Computed values

r2SCAN predicts that LaY2Pt in No. 63 has a per-atom electron population of the occupied Pt(5d) states of 8.9 and a centroid of the occupied Pt 5d PDOS (EF = 0) of -3.69 eV.
r2SCAN predicts that Pb(OH)Cl in Pnma has a per-atom electron population of the occupied H(1s) states of 0.3, a VBM-referenced center of mass of the occupied H 1s partial DOS of -5.67 eV, a per-atom electron population of the occupied Cl(3p) states of 5.5 and a VBM-referenced center of mass of the occupied Cl 3p partial DOS of -1.52 eV.
r2SCAN gives Sr2Cu3AuGa4 in No. 115 a per-atom electron population of the occupied Ga(4p) states of 2.6 and a centroid of the occupied Ga 4p PDOS (EF = 0) of -2.50 eV.
r2SCAN gives LaRh2Cu2B in No. 35 a per-atom electron population of the occupied Cu(3d) states of 9.7, a centroid of the occupied Cu 3d PDOS (EF = 0) of -3.09 eV, a per-atom electron population of the occupied B(2p) states of 2.5 and a centroid of the occupied B 2p PDOS (EF = 0) of -4.31 eV.
r2SCAN predicts that NiIrGe2 in No. 11 has a per-atom electron population of the occupied Ge(4p) states of 2.8 and a centroid of the occupied Ge 4p PDOS (EF = 0) of -4.09 eV.
r2SCAN gives Rb2KCdH5 in I4/mcm a per-atom electron population of the occupied H(1s) states of 1.6 and a VBM-referenced center of mass of the occupied H 1s partial DOS of -1.48 eV.
r2SCAN gives Y4Ni3Al16 in No. 123 a per-atom electron population of the occupied Y(4d) states of 2.6, a centroid of the occupied Y 4d PDOS (EF = 0) of -2.77 eV, a per-atom electron population of the occupied Ni(3d) states of 8.9, a centroid of the occupied Ni 3d PDOS (EF = 0) of -2.82 eV, a per-atom electron population of the occupied Al(3p) states of 2.1 and a centroid of the occupied Al 3p PDOS (EF = 0) of -3.60 eV.
r2SCAN+rVV10 gives Tl3LaPu2Te6 in No. 12 a per-atom electron population of the occupied Pu(6d) states of 2.1, a per-atom electron population of the occupied Pu(5f) states of 5.3, a VBM-referenced center of mass of the occupied Pu 5f partial DOS of -0.78 eV, a per-atom electron population of the occupied Te(5s) states of 1.6, a VBM-referenced center of mass of the occupied Te 5s partial DOS of -10.47 eV and a per-atom electron population of the occupied Te(5p) states of 4.4.
r2SCAN+rVV10 predicts that Rb3SiTe3 in C2/m has a per-atom electron population of the occupied Rb(4p) states of 6.0, a VBM-referenced center of mass of the occupied Rb 4p partial DOS of -11.07 eV, a per-atom electron population of the occupied Si(3p) states of 2.5, a per-atom electron population of the occupied Te(5s) states of 1.8, a VBM-referenced center of mass of the occupied Te 5s partial DOS of -9.99 eV and a per-atom electron population of the occupied Te(5p) states of 4.9.
r2SCAN predicts that VMoIrPt in No. 47 has a per-atom electron population of the occupied Pt(5d) states of 8.8 and a centroid of the occupied Pt 5d PDOS (EF = 0) of -4.51 eV.
r2SCAN predicts that CrFe2Rh in No. 25 has a per-atom electron population of the occupied Cr(3d) states of 5.0, a centroid of the occupied Cr 3d PDOS (EF = 0) of -2.46 eV, a per-atom electron population of the occupied Fe(3d) states of 6.6, a centroid of the occupied Fe 3d PDOS (EF = 0) of -3.04 eV, a per-atom electron population of the occupied Rh(4d) states of 8.4 and a centroid of the occupied Rh 4d PDOS (EF = 0) of -3.04 eV.
r2SCAN+U predicts that RbNa7Co2O6 in No. 12 has a per-atom electron population of the occupied Rb(4p) states of 5.9, a VBM-referenced center of mass of the occupied Rb 4p partial DOS of -11.82 eV, a per-atom electron population of the occupied Co(3d) states of 7.2, a VBM-referenced center of mass of the occupied Co 3d partial DOS of -3.06 eV, a per-atom electron population of the occupied O(2p) states of 5.3 and a VBM-referenced center of mass of the occupied O 2p partial DOS of -2.19 eV.
r2SCAN predicts that Sc2TaIr5B2 in No. 127 has a per-atom electron population of the occupied Sc(3d) states of 1.8, a centroid of the occupied Sc 3d PDOS (EF = 0) of -3.31 eV, a per-atom electron population of the occupied Ta(5d) states of 3.8, a centroid of the occupied Ta 5d PDOS (EF = 0) of -3.99 eV, a per-atom electron population of the occupied Ir(5d) states of 7.9 and a centroid of the occupied Ir 5d PDOS (EF = 0) of -3.90 eV.
r2SCAN predicts that YAgCr2O8 in No. 119 has a per-atom electron population of the occupied O(2p) states of 4.7 and a VBM-referenced center of mass of the occupied O 2p partial DOS of -3.44 eV.
r2SCAN gives simple cubic Sn a per-atom electron population of the occupied Sn(5s) states of 1.5, a centroid of the occupied Sn 5s PDOS (EF = 0) of -7.01 eV, a per-atom electron population of the occupied Sn(5p) states of 2.5 and a centroid of the occupied Sn 5p PDOS (EF = 0) of -2.98 eV.
r2SCAN gives Ca2MnN3 in No. 64 a per-atom electron population of the occupied Mn(3d) states of 5.1, a VBM-referenced center of mass of the occupied Mn 3d partial DOS of -4.12 eV, a per-atom electron population of the occupied N(2p) states of 4.4 and a VBM-referenced center of mass of the occupied N 2p partial DOS of -3.39 eV.
r2SCAN+rVV10 predicts that C2H6N8O3Pb in No. 14 has a per-atom electron population of the occupied Pb(6s) states of 1.9, a VBM-referenced center of mass of the occupied Pb 6s partial DOS of -4.78 eV, a per-atom electron population of the occupied Pb(6p) states of 1.0, a VBM-referenced center of mass of the occupied Pb 6p partial DOS of -3.10 eV, a per-atom electron population of the occupied C(2p) states of 2.4 and a VBM-referenced center of mass of the occupied C 2p partial DOS of -6.01 eV.
r2SCAN predicts that Y3RhPt2In2Ge in No. 38 has a per-atom electron population of the occupied Y(4d) states of 2.0, a centroid of the occupied Y 4d PDOS (EF = 0) of -2.71 eV, a per-atom electron population of the occupied Rh(4d) states of 8.4, a centroid of the occupied Rh 4d PDOS (EF = 0) of -2.50 eV, a per-atom electron population of the occupied Pt(5d) states of 9.0 and a centroid of the occupied Pt 5d PDOS (EF = 0) of -3.47 eV.
r2SCAN+U+rVV10 gives SnVF2 in No. 12 a per-atom electron population of the occupied Sn(5s) states of 1.7, a centroid of the occupied Sn 5s PDOS (EF = 0) of -6.63 eV, a per-atom electron population of the occupied Sn(5p) states of 2.3, a centroid of the occupied Sn 5p PDOS (EF = 0) of -2.65 eV, a per-atom electron population of the occupied V(3d) states of 3.4 and a centroid of the occupied V 3d PDOS (EF = 0) of -1.97 eV.
r2SCAN gives Ag5Au6Al in No. 65 a per-atom electron population of the occupied Ag(4d) states of 9.9, a centroid of the occupied Ag 4d PDOS (EF = 0) of -4.73 eV, a per-atom electron population of the occupied Au(5d) states of 9.7, a centroid of the occupied Au 5d PDOS (EF = 0) of -4.60 eV, a per-atom electron population of the occupied Al(3p) states of 2.5 and a centroid of the occupied Al 3p PDOS (EF = 0) of -4.35 eV.
r2SCAN predicts that Ac(CN2)Br in P21/m has a per-atom electron population of the occupied Ac(6d) states of 1.2, a VBM-referenced center of mass of the occupied Ac 6d partial DOS of -2.98 eV, a per-atom electron population of the occupied Ac(5f) states of 0.4, a VBM-referenced center of mass of the occupied Ac 5f partial DOS of -2.42 eV, a per-atom electron population of the occupied C(2p) states of 1.9 and a VBM-referenced center of mass of the occupied C 2p partial DOS of -4.44 eV.
r2SCAN+rVV10 gives KAcSnBr6 in P42nm a per-atom electron population of the occupied K(3p) states of 6.0, a VBM-referenced center of mass of the occupied K 3p partial DOS of -12.32 eV, a per-atom electron population of the occupied Ac(6d) states of 1.6, a per-atom electron population of the occupied Ac(5f) states of 0.4, a VBM-referenced center of mass of the occupied Ac 5f partial DOS of -1.58 eV and a per-atom electron population of the occupied Sn(5s) states of 2.0.
r2SCAN predicts that Tl3PbCd2F9 in No. 164 has a per-atom electron population of the occupied Tl(6s) states of 1.9, a VBM-referenced center of mass of the occupied Tl 6s partial DOS of -3.06 eV, a per-atom electron population of the occupied Tl(6p) states of 0.4, a VBM-referenced center of mass of the occupied Tl 6p partial DOS of -3.30 eV, a per-atom electron population of the occupied Pb(6s) states of 1.9 and a VBM-referenced center of mass of the occupied Pb 6s partial DOS of -4.48 eV.
r2SCAN predicts that Ag14ZnSn in No. 38 has a per-atom electron population of the occupied Ag(4d) states of 9.9, a centroid of the occupied Ag 4d PDOS (EF = 0) of -4.84 eV, a per-atom electron population of the occupied Zn(3d) states of 10, a centroid of the occupied Zn 3d PDOS (EF = 0) of -7.72 eV, a per-atom electron population of the occupied Sn(5s) states of 1.7 and a centroid of the occupied Sn 5s PDOS (EF = 0) of -7.66 eV.